Calculated properties

- Pd3PtSi4 (palladium platinum silicide) in Pm, monoclinic: DFT-r2SCAN elastic stiffness C44 86.8 GPa, elastic stiffness C55 102 GPa, elastic stiffness C66 77.7 GPa, elastic stiffness C15 0.6 GPa, elastic stiffness C25 1.9 GPa, elastic stiffness C35 1.0 GPa
- LaZn13 intermetallic in Fm-3c, cubic: DFT-r2SCAN elastic stiffness C11 166 GPa, elastic stiffness C12 57.4 GPa, elastic stiffness C44 46.2 GPa
- ScAuZnAl in F-43m: DFT-r2SCAN elastic stiffness C11 138 GPa, elastic stiffness C12 102 GPa, elastic stiffness C44 60.5 GPa
- ordered CaSn0.5Ge0.5 in P21/m, monoclinic: DFT-r2SCAN elastic stiffness C11 83.6 GPa, elastic stiffness C12 25.5 GPa, elastic stiffness C13 26.5 GPa, elastic stiffness C22 95.9 GPa, elastic stiffness C23 24.8 GPa, elastic stiffness C33 81.8 GPa